First-principles data

NiAs-type FeN (P63/mmc); r²SCAN; total magnetic moment per atom: 0.00 Bohr magnetons per atom
cubic Rb2MnGeCl6 (Fm-3m, cubic); HSE06; total magnetic moment per atom: 0.00 Bohr magnetons per atom
tetragonal MgGa2Te4 (I-4, tetragonal); r²SCAN; calculated density: 4.89 g cm⁻³; decomposition energy ΔEd (compound minus competing phases): -7 meV per atom; atomization energy per atom: 2.95 eV atom⁻¹
Rb3ZnF5 (P4/mmm); r²SCAN; volume: 18.0 Å^3/atom
K4(CO3)(O2) (P-1); r²SCAN; calculated density: 2.28 g cm⁻³; decomposition energy ΔEd (compound minus competing phases): 37 meV per atom; atomization energy per atom: 4.11 eV atom⁻¹
tetragonal Fe3Ni (P4/mbm, tetragonal); r²SCAN; calculated VBM–CBM gap: 0.00 eV
SmZn2Ga2 (I4/mmm); r²SCAN; volume: 18.4 Å^3/atom
cubic NH4MnF3 (P-43m, cubic); r2SCAN+rVV10; maximum local moment m_max: 4.19 μ_B; magnetization: 0.00 T; FM stabilisation energy against the most favourable competing order: -50 meV per magnetic atom
monoclinic RbO3 (P21, monoclinic); r²SCAN; formation energy: -0.66 eV atom⁻¹
KLiSiN2 (Cccm); HSE06; volume: 13.4 Å^3/atom
KLu(SO4)2 (R-3); r²SCAN; calculated VBM–CBM gap: 6.68 eV
rhombohedral SrSb (R-3m, rhombohedral); r²SCAN; total magnetic moment per atom: 0.00 Bohr magnetons per atom
Be6B2O9 (C2); r²SCAN; total magnetic moment per atom: 0.00 Bohr magnetons per atom
orthorhombic CsTlWO4 (Pnma, orthorhombic); r²SCAN; clamped-ion permittivity ε∞ computed with the r2SCAN functional: 3.24
double perovskite La2CoFeO6 (P21/c, monoclinic); r²SCAN; formation energy: -2.66 eV atom⁻¹
monoclinic Ti2SiO6 (C2, monoclinic); HSE06; formation energy: -3.03 eV atom⁻¹
K2Co(CO3)2 (C2/m); r2SCAN+rVV10; total magnetic moment per atom: 0.00 Bohr magnetons per atom
tetragonal KRhZn4 (P4/mmm, tetragonal); r²SCAN; bulk modulus: 25 GPa
orthorhombic LaMgGa (Imma, orthorhombic), no spin; r²SCAN; bulk modulus: 54 GPa
monoclinic AlSi2P5 (Cm, monoclinic); r²SCAN; total magnetic moment per atom: 0.00 Bohr magnetons per atom
NSF3 (Pnma); r2SCAN+D4; calculated VBM–CBM gap: 5.03 eV
monoclinic La2ScAlO6 (P21/c, monoclinic); r²SCAN; calculated density: 6.12 g cm⁻³; decomposition energy ΔEd (compound minus competing phases): 17 meV per atom; atomization energy per atom: 6.96 eV atom⁻¹
rhombohedral Cd2TeSe (R3m, rhombohedral); HSE06; calculated VBM–CBM gap: 1.06 eV
Li4P2Se6 (C2/m); r2SCAN+D4; volume: 21.3 Å^3/atom
NaCdSbS4 (I-4); r²SCAN; volume: 26.8 Å^3/atom
tetragonal Na4SiO4 (P-421c, tetragonal); HSE06; calculated VBM–CBM gap: 5.10 eV
monoclinic Mn2RuBr7 (C2/m, monoclinic); r²SCAN; volume: 28.6 Å^3/atom
cubic GdMg2Ag (Fm-3m, cubic); r²SCAN; total magnetic moment per atom: 0.00 Bohr magnetons per atom
triclinic Li3Fe2O5 (P-1, triclinic); r2SCAN+U (remark: the magnetic order is undecided); total magnetic moment per atom: 0.10 Bohr magnetons per atom
orthorhombic TlI (Cmcm, orthorhombic); GGA-PBE; calculated density: 6.48 g cm⁻³; atomization energy per atom: 2.32 eV atom⁻¹; vs experimental value: density 7.09 g/cm³ (288 to 298 K), cohesive energy 425 kJ/mol (heats of formation)
cubic Se (Fd-3m, cubic); GGA-PBE; formation energy: 0.17 eV atom⁻¹; vs experimental value: Se (amorphous, vitreous): formation enthalpy 5 kJ/mol, or 0.0518 eV/atom (298 K)
cubic CsMgVO4 (F-43m, cubic); HSE06; calculated minimum vertical gap between the valence and conduction bands: 5.51 eV